Simulation summary

PBEsol, Reuss's bound at 300 K predicts that SrAg2Si2 in #139 has a Reuss-averaged bulk modulus at 300 K (PBEsol) of 78 GPa. PBEsol, Reuss's bound at 300 K gives YHgTlPb in #131 a Reuss-averaged bulk modulus at 300 K (PBEsol) of 56.1 GPa.